Computed values

Within LAK, Sn₃VO₈ in Immm, orthorhombic (remark: doubtful) is found to have an orientationally averaged effective hole mass (harmonic average) of 3.444 m0. Bi₂Ag₂K₃Cs in Pm, monoclinic was studied in DFT-PBE (remark: doubtful), where its orientationally averaged effective hole mass (harmonic average) equals 2.104 m0. Al6P3SbAs2 in Pm was studied in DFT-r2SCAN, where its orientationally averaged effective hole mass (harmonic average) equals 0.321 m0 and its mixing energy relative to Al₂PAs and Al₂PSb in the Pm structure equals 14.10 meV per atom. Within DFT-PBE, TiSiO4 in I41md is found to have an orientationally averaged effective hole mass (harmonic average) of 1.657 m0. Within DFT-PBEsol, ZrHf₃Sr₂Ba₂O₁₂ in P4mm, tetragonal (remark: doubtful) is found to have an orientationally averaged effective hole mass (harmonic average) of 1.191 m0. A sheet of WSTe in P-3m1 (3 layers) was studied in PBE+D3(BJ), where its orientationally averaged effective hole mass (harmonic average) equals 0.463 m0. Within DFT-r2SCAN, tetragonal HfSrO₃ (remark: doubtful) is found to have an orientationally averaged effective hole mass (harmonic average) of 2.137 m0. La2AlGaO6 in R-3 was studied in DFT-PBEsol (remark: doubtful), where its orientationally averaged effective hole mass (harmonic average) equals 1.629 m0. Within PBE+D3(BJ), a nanosheet of 2H ε-GaSe (1L nanosheet) is found to have an orientationally averaged effective hole mass (harmonic average) of 2.986 m0. Within DFT (LDA), B4P3N in Cm is found to have an orientationally averaged effective hole mass (harmonic average) of 0.356 m0, a Voigt–Reuss–Hill shear modulus of 168.9 GPa, a Young's modulus (Voigt–Reuss–Hill average) of 394.9 GPa, a highest Γ-point phonon frequency of the simulation cell of 919.8 cm^-1, a mixing energy relative to BN and BP in the P63mc structure of 361.7 meV per atom and a Hill-averaged Poisson ratio of 0.169. Within DFT-r2SCAN, a sheet of MoSTe is found to have an orientationally averaged effective hole mass (harmonic average) of 3.583 m0. Within PBE+D3(BJ), Sb₃AsO₆ in P2₁, monoclinic is found to have an orientationally averaged effective hole mass (harmonic average) of 1.405 m0 and a mixing energy relative to As₂O₃ and Sb₂O₃ in the P21/c structure of -7.704 meV per atom.